Q: What does r2SCAN+U give for CoFeO(BO3) warwickite (Pnma)?
A: The elastic constant C$_{44}$ is 46.5 GPa, the elastic constant C$_{55}$ is 91.7 GPa and the elastic constant C$_{66}$ is 46.1 GPa.

Q: What does DFT-r2SCAN give for Ba$_2$Cu$_2$AsP (P-6m2)?
A: The elastic constant C$_{11}$ is 116 GPa, the elastic constant C$_{12}$ is 30.8 GPa, the elastic constant C$_{13}$ is 38.1 GPa, the elastic constant C$_{33}$ is 98.0 GPa and the elastic constant C$_{44}$ is 36.6 GPa.

Q: What does DFT-r2SCAN give for MgMo$_3$S$_4$ (P-1)?
A: The elastic constant C$_{44}$ is 34.9 GPa, the elastic constant C$_{55}$ is 58.3 GPa, the elastic constant C$_{66}$ is 33.4 GPa, the elastic constant C$_{14}$ is -2.4 GPa, the elastic constant C$_{15}$ is 15.8 GPa and the elastic constant C$_{16}$ is -3.8 GPa.

Q: What does DFT-r2SCAN give for BeSe (P4$_2$/mnm)?
A: The elastic constant C$_{11}$ is 107 GPa, the elastic constant C$_{12}$ is 57.8 GPa, the elastic constant C$_{13}$ is 42.4 GPa, the elastic constant C$_{33}$ is 163 GPa, the elastic constant C$_{44}$ is 46.4 GPa and the elastic constant C$_{66}$ is 30.5 GPa.